DFT results

At the HSE12s+SOC level, zirconium molybdenum carbide (ZrMo$_2$C) [P6$_3$/mmc, hexagonal] shows a DOS near E$_F$ (about ±0.2 eV) of 0.486 states/eV per atom.